First-principles data

HgGeBrCl₅, two-dimensional crystal | PBE+D3 (remark: doubtful: it includes the strain energy of another functional's geometry) | energy of mixing from HgGeCl6 and HgGeBr6 as such sheets: -2.327 meV/atom